DFT results

When tetragonal Br4PtTl2 (space group I4/m) is calculated with r2SCAN meta-GGA, the electric field gradient V_zz at the Br site is 47.02 10²¹ V/m², the EFG asymmetry parameter η at Br is 0.34, the ⁷⁹Br NQR frequency is 178.8 MHz and the quadrupole coupling constant (QCC) of bromine-79 is 351.0 MHz.